Simulation summary

Q: What does r2SCAN give for a Ga atom (with a share of the trapped electrons; neighbours O at 1.88, 1.90 and 1.91 Å; nearest metal Ga at 2.56 Å; 1.63 Å from the defect) at an O vacancy with one H 2.8 Å away (charge -1; as H on metal; the missing O was bonded to 2 Ga and 2 Zn; the metals nearest to the vacant site are Ga at 1.5 Å, Ga at 1.6 Å, Zn at 2.5 Å, Zn at 2.8 Å and Ga at 3.6 Å) in reduced-density amorphous InGaZnO4 (ρ = 5.24 g cm⁻³) (remark: a learned potential made the glass; metals trap two of the electrons, and in HSE06 such forms are almost never as stable as charge +1)?
A: The gain of s electrons in the atom's sphere (relative to the same atom without the defect) is 0.07.

Task: estimate the r2SCAN result for a Zn atom (with a share of the trapped electrons; neighbours O at 2.03, 2.16 and 2.42 Å; nearest metal Zn at 2.44 Å; 2.08 Å from the defect) at an O vacancy holding one H (charge -1; as H on metal; the missing O was bonded to 1 Ga and 3 Zn; nearest metals Ga at 1.8 Å, Zn at 2.1 Å, Zn at 2.2 Å, Zn at 2.8 Å and Zn at 3.2 Å) in amorphous Ga-Zn oxide (Ga:Zn = 1:2) (remark: a learned potential made the glass; metals trap two of the electrons, and in HSE06 such forms are almost never as stable as charge +1).
Answer: gain of s electrons in the atom's sphere (relative to the same atom without the defect) 0.13